First-principles data

At the r2SCAN meta-GGA level, Sc30Ta6(CN)N35 in Cm (no spin) shows a cohesion energy of 6.77 eV/atom and an electronic density of states at the Fermi level N(E_F) of 0.166 per eV per atom.